| crystal | case | method | remark | result |
|---|---|---|---|---|
| V_N–H pair near the Si₃N₄/GaN heterointerface on the polar faces | 3.9 Å into the GaN from its (0001) gallium-face interface with Si₃N₄ (interface 1) | HSE | one site in one model; one charge is only metastable; this method missed its lab check | transition level above valence band of GaN (0/-1) 3.71 eV |
| near-interface Ga vacancy, Al₂SiO₅ on (0001) GaN | in GaN, 0.8 Å from interface 1 (GaN (0001), Ga face, against Al₂SiO₅), 3 N + 1 O neighbours | HSE | one site in one model; the defect moves or rebonds away from this site; includes a wider rearrangement of the stack; not converged with the cell's size; this method missed its lab check | transition level above valence band of GaN (+4/+3) 0.08 eV; transition level below conduction band of GaN (+4/+3) 3.13 eV; transition level above valence band of amorphous Al2SiO5 (+4/+3) 0.86 eV; transition level below conduction band of amorphous Al2SiO5 (+4/+3) 4.85 eV; transition level above valence band of GaN (+3/+1) 1.36 eV; transition level below conduction band of GaN (+3/+1) 1.85 eV |
| interstitial H near the interface of SiO2 on GaN(1-100) | 1.3 Å into the GaN from interface 2, bonded to 1 N at charge +1, bonded to 3 Ga at charge -1 | r²SCAN | one site in one model; one charge is only metastable; the H stays a proton, with its electrons on the stack's own atoms; the same calculation in HSE06 missed its lab check | transition level above valence band of GaN (+1/0) 2.45 eV |